Simulation summary

Compound & Symmetry & System & Method & Remark & Result \\
\hline
tetragonal Ca$_{2}$Cu$_{4}$Mg & I4/mcm, #140 & Cd$_{\mathrm{Mg}}$, 1 in 4 & HSE06 hybrid DFT & - & substitutional energy 0.05 eV \\
TiPdGe & P-6m2 & neutral Ti-on-Pd antisite, 36-atom cell & DFT (PBEsol) & - & DOS within ~0.4 eV of E$_{F}$ 0.697 states/eV per atom \\
tetragonal Hf$_{2}$La$_{2}$O$_{5}$Se$_{2}$ & I4/mmm, #139 & - & r2SCAN+rVV10 & - & average electron effective mass 0.59 m_0 \\
orthorhombic Al$_{3}$AsBP$_{3}$(100) surface & Pmm2, #25 & 9.2 Å film & DFT-LDA & doubtful: the gap is so narrow that the bands may be crossed or inverted & calculated band gap 0.07 eV \\
tetragonal AuCrPt$_{6}$ & P4/mmm, #123 & neutral H$_{\mathrm{i}}$, 32-atom cell & r2SCAN meta-GGA & - & largest displacement of a host atom 0.103 angstrom \\
tetragonal CuHfZr$_{2}$ & P4/mmm, #123 & - & DFT (PBEsol) & - & DOS within ~0.4 eV of E$_{F}$ 0.868 states/eV per atom \\
TaNi5 & F-43m & neutral Ni vacancy (16-fold site), 24-atom cell, Ni-rich & HSE06 hybrid DFT & doubtful: it includes the strain energy of another functional's geometry & ΔE$_{f}$ 1.93 eV \\
trigonal Al$_{2}$Mg$_{2}$S$_{2}$Se$_{3}$ & P$\bar{3}$m1, #164 & 2D sheet, 2 layers & HSE06+D3 & - & ionization potential 5.34 eV \\
tetragonal ordered GaAs$_{0.25}$Sb$_{0.75}$ & P$\bar{4}$m2, #115 & Al$_{\mathrm{Ga}}$ (next to 2 As and 2 Sb), 1 in 16 & HSE06 hybrid DFT & doubtful: it includes the strain energy of another functional's geometry & substitutional energy -0.18 eV \\
tetragonal Si$_{2}$Ti$_{2}$V(100) surface & P4/mbm, #127 & 6.4 Å film & DFT (PBEsol) & - & net spin moment 0.38 μB/atom \\
NiAl3 & Pnma & - & v2-sregTM & - & DOS within ~0.4 eV of E$_{F}$ 0.286 states/eV per atom \\
orthorhombic ordered MnAlSi$_{0.5}$Ge$_{0.5}$ & Imma, #74 & - & PET-OMat-S (machine-learned potential) & - & mean atomic volume 14.4 Å3/atom \\